Simulation summary

At the DFT-HSE06 level, ordered Cd0.25Hg0.25Zn0.5Se [Pm] shows a mixing energy relative to HgZnSe2 and CdZnSe2 in the Pmn21 structure of -0.205 meV per atom.